Computed values

r²SCAN+rVV10 gives cobalt cluster (n = 3) on a bare monoclinic-phase HfO$_{2}$($\bar{1}$11) substrate (unreacted adsorbed state) (remark: this method missed its lab check; the heaped form may be barely stable, or a saddle) an energy of the heaped or upright form less the flat-lying form of 0.74 eV.
HSE06+D3(BJ)//r²SCAN+rVV10 gives cluster of 2 Rh atoms on freestanding single-layer MoS$_{2}$ with one S vacancy per 16 top-layer S sites (unreacted adsorbed state) (remark: the same calculation in r2SCAN+rVV10 missed its lab check; only one of the forms has an atom in the vacancy; the program warned about an electronic state) an energy of the heaped or upright form less the flat-lying form of 3.29 eV.
rev-vdW-DF2 gives a 6-atom Sn cluster on bare α-Al2O3(0001) (unreacted with the surface) (remark: the same calculation in r2SCAN+rVV10 missed its lab check; the flat form isn't level) an energy of the heaped or upright form less the flat-lying form of -0.31 eV.
HSE06+D3(BJ)//r²SCAN+rVV10 gives a 6-atom Cu nanocluster on the clean (10$\bar{1}$0) face of wurtzite-type ZnO (unreacted adsorbed state) (remark: the same calculation in r2SCAN+rVV10 missed its lab check) an energy of the heaped or upright form less the flat-lying form of 0.02 eV.
GGA-PBEsol predicts that a supported Pd_4 cluster on bare θ-TaN(0001), Ta-terminated (unreacted adsorbed state) (remark: the same calculation in r2SCAN+rVV10 missed its lab check; a larger cell may hold a lower, longer shape) has an energy of the heaped or upright form less the flat-lying form of 2.67 eV.
GGA-PBEsol predicts that adsorbed Ta cluster of size n = 6 on Ir(111) (unreacted adsorbed state) (remark: the same calculation in r2SCAN+rVV10 missed its lab check; a larger cell may hold a lower, longer shape) has an energy of the heaped or upright form less the flat-lying form of 0.71 eV.
RPBE gives adsorbed Mo cluster of size n = 4 on Cu(100) (unreacted adsorbed state) (remark: the same calculation in r2SCAN+rVV10 missed its lab check) an energy of the heaped or upright form less the flat-lying form of 1.45 eV.
HSE06+D3(BJ)//r²SCAN+rVV10 gives a 4-atom Mo cluster on bare AlN(10-10) (unreacted with the surface) (remark: the same calculation in r2SCAN+rVV10 missed its lab check; the program warned about an electronic state; the flat form isn't level) an energy of the heaped or upright form less the flat-lying form of 0.92 eV.
GGA-PBEsol gives a 5-atom Bi cluster on a single sheet of h-BN (unreacted adsorbed state) (remark: the same calculation in r2SCAN+rVV10 missed its lab check) an energy of the heaped or upright form less the flat-lying form of -1.11 eV.
rev-vdW-DF2 gives a supported Co_4 cluster on a single layer of WS$_{2}$ (unreacted adsorbed state) (remark: the same calculation in r2SCAN+rVV10 missed its lab check) an energy of the heaped or upright form less the flat-lying form of -0.60 eV.
GGA-PBEsol predicts that a 6-atom Mo cluster on monolayer 1T-HfS2 (unreacted with the surface) (remark: the same calculation in r2SCAN+rVV10 missed its lab check; rests on an intact structure that is metastable against reacting with the surface; the flat form isn't level) has an energy of the heaped or upright form less the flat-lying form of -1.87 eV.
HSE06+D3(BJ)//r²SCAN+rVV10 gives a 2-atom iridium nucleus on the clean MgO(100) surface (unreacted adsorbed state) (remark: the same calculation in r2SCAN+rVV10 missed its lab check) an energy of the heaped or upright form less the flat-lying form of 0.16 eV.